According to r²SCAN, cubic Cr4AlZnS8 in F-43m (at 300 K) has a third-order force as a percentage of the second-order force for classical thermal displacements of 18, a four-phonon percentage of the total scattering rate of heat-carrying phonons of 4 and a 100 × κ_C/(κ_P + κ_C) of 2. At the r²SCAN+rVV10 level, orthorhombic Ga2BaSe4 in Cccm (at 300 K) shows a third-order force as a percentage of the second-order force for classical thermal displacements of 19, a four-phonon percentage of the total scattering rate of heat-carrying phonons of 8 and a 100 × κ_C/(κ_P + κ_C) of 4. According to r²SCAN, BaCa(CO3)2 in P21/m has an average self-force constant of Ba of 92 N/m, an average self-force constant of Ca of 139 N/m, an average self-force constant of C of 892 N/m and an average self-force constant of O of 381 N/m. According to r²SCAN, Bi3ScO7 in C2221 has a ΔE_f of -1.68 eV atom⁻¹. At the r²SCAN+rVV10 level, orthorhombic Al2BaSe4 in Cccm shows a Ba root mean square displacement (1D RMSD) at 0 K of 0.043 Å, an Al root mean square displacement (1D RMSD) at 0 K of 0.053 Å and a Se root mean square displacement (1D RMSD) at 0 K of 0.045 Å. At the r²SCAN level, orthorhombic TiK2O3 in Cmcm shows a K root mean square displacement (1D RMSD) at 298 K of 0.131 Å, a Ti root mean square displacement (1D RMSD) at 298 K of 0.084 Å and an O root mean square displacement (1D RMSD) at 298 K of 0.125 Å. At the r²SCAN level, rhombohedral BaSrSe2O6 in R-3 (remark: without LO-TO splitting) shows a highest-frequency Γ mode without LO–TO splitting of 794 cm^-1. According to r²SCAN, orthorhombic MoSr2BaN4 in Pmn2_1 has a max. EO coefficient r_ij of 6.58 pm/V, a maximum electro-optic figure of merit n³r of 74.5 pm/V and a largest electro-optic n³r normalised to the permittivity along the field of 5.48 pm/V.